We ran DFT (r2SCAN) on rhombohedral ordered Sr₀.₇₅Ca₀.₂₅Pd₂ (space group R3m, rhombohedral) and found that its energy of formation is -0.67 eV per atom.
When monoclinic RhTaTi₃ (space group C2/m, monoclinic) is calculated with DFT (r2SCAN), the interband ε2 (0.5 eV) is 88, the interband ε2 (0.75 eV) is 54, the interband ε2 (1 eV) is 47, the interband ε2 (1.25 eV) is 41, the interband ε2 (1.5 eV) is 35 and the interband ε2 (2 eV) is 24.